Simulation summary

atomic H adsorbed on Mo(110) precovered with 1.7 (Cp) per nm², 1.75 nm² cell
functional: RPBE//rev-vdW-DF2
remark: the same calculation in rev-vdW-DF2 missed its lab check on clean surfaces
formation energy (against H2(g)): -0.47 eV